First-principles data

Formula	Space group	Functional	Result	measured
monoclinic LiNaCsAs	P21/m, no. 11	r2SCAN+rVV10	electron effective mass along a direction 19° from [101] 0.17 m_0; electron effective mass along a direction 15° from [10−1] 0.23 m_0; electron effective mass m_e* along the b direction 0.25 m_0	-
orthorhombic RuRb3H7	Fmm2, no. 42	r²SCAN	electron effective mass m_e* along the b direction 0.44 m_0; conduction-band effective mass along c 1.5 m_0; electron m* (∥ a) 2.0 m_0	-
tetragonal AgBaP	I41md, no. 109	r2SCAN+rVV10	electron effective mass in the ab plane 0.14 m_0; conduction-band effective mass along c 0.12 m_0	-
monoclinic Pb2K5F13	C2/m, no. 12	r²SCAN	electron effective mass at 15° from the normal to the ab plane 1.0 m_0; electron effective mass m_e* along the b direction 1.2 m_0; effective mass of electrons at an angle of 15° to the crystallographic a axis 1.4 m_0	-
monoclinic KSeCN	P21/c, no. 14	r2SCAN+rVV10	effective mass of electrons at an angle of 10° to the crystallographic a axis 0.78 m_0; electron effective mass at 10° from the normal to the ab plane 1.0 m_0; electron effective mass m_e* along the b direction 1.0 m_0	-
tetragonal YCsS4	P4/nbm, no. 125	r2SCAN+rVV10	electron effective mass in the ab plane 0.44 m_0; conduction-band effective mass along c 3.2 m_0	-
BaAg2SnSe3S	P1	r2SCAN+rVV10	electron effective mass along a direction 2° from [011] 0.20 m_0; electron effective mass along a direction 2° from [101] 0.30 m_0; electron effective mass along a direction 2° from [110] 0.46 m_0	-
orthorhombic RbCsAs2P	Fmmm, no. 69	r2SCAN+rVV10	conduction-band effective mass along c 0.40 m_0; electron effective mass m_e* along the b direction 0.89 m_0; electron m* (∥ a) 0.96 m_0	-
NaLaTeS	R-3m	r2SCAN+rVV10	electron effective mass in the ab plane 1.0 m_0; conduction-band effective mass along c 11 m_0	-
monoclinic V4O9	C2/m, no. 12	r2SCAN+U	electron m* (∥ a) 3.8 m_0; electron effective mass m_e* along the b direction 4.5 m_0; conduction-band effective mass along c 31 m_0	-
inverse spinel SnZn2O4	Imma, no. 74	r²SCAN	conduction-band effective mass along c 0.25 m_0; electron effective mass m_e* along the b direction 0.25 m_0; electron m* (∥ a) 0.25 m_0	SnZn2O4 (Fd-3m): electron mass 0.23 m_e
monoclinic Ca5(HAsO4)2(AsO4)2·4H2O	C2/c, no. 15	r²SCAN	electron effective mass along a direction 9° from [101] 0.51 m_0; electron effective mass m_e* along the b direction 0.52 m_0; electron effective mass along a direction 24° from [10−1] 0.53 m_0	-